Simulation summary

crystal; system; functional; remark; saddle-point energy with respect to the gaseous reactant [eV]
(CH3)2NNH2* → CH3N(CH2)NH2* + H* on Ru(0001) precovered with 2.9 PF3/nm²; slab area 1.02 × 10⁻¹⁴ cm² per cell; r2SCAN+rVV10//rev-vdW-DF2; "the same calculation in rev-vdW-DF2 missed its lab check on clean surfaces' barriers; any barrier to entering the layer is left out"; -1.63
HCHO* → HCO* + H* on Mo(110) already carrying 8.9 × 10¹⁴ Cl adatoms/cm²; slab area 1.12 × 10⁻¹⁴ cm² per cell; r2SCAN+rVV10//rev-vdW-DF2; "the same calculation in rev-vdW-DF2 missed its lab check on clean surfaces' barriers; the layer rearranges into a higher form than its reference, and a lower one may exist; any barrier to entering the layer is left out"; -0.35